1. Si, Sb–vacancy pair (E center) (Sb_Si–Va_Si), charge 0, spin 1/2, about Cs symmetry, nucleus: Si with 3 Si at 2.36 to 2.50 Å, 3.67 Å from the atom with the most spin, mean of 2 alike: DD-PBE0 on HSE06 geometries (remark: the ground state is unsure) net unpaired spin inside the atomic Voronoi polyhedron 0.021 electrons